Computed values

Formula & Space group & System & Theory & Transition level above valence band (+2/0) [eV] & Transition level above valence band (0/-1) [eV] & Transition level above valence band (-1/-2) [eV] \\
\hline
cubic yttrium oxide & #206 & H interstitial defect adjacent to a F-on-O substitution ($\mathrm{H_{i}}$–$\mathrm{F_{O}}$) & PBE0 & 3.53 & 5.75 & 5.88 \\